Within HSE06, IrTi$_3$N (space group Pm$\bar{3}$m, no. 221) (remark: doubtful: it includes the strain energy of another functional's geometry) is found to have an energy of formation of -1.27 eV/atom.